DFT results

P on Si's site with added H near the interface of SiO2 on the polar faces of 4H-SiC, 3.2 Å into the 4H-SiC from interface 1, the Si face, (0001), of 4H-SiC against SiO2 | HSE (remark: one site in one model; a metastable level; this method missed its lab check) | (+1/0) charge transition level above the VBM of 4H-SiC 1.32 eV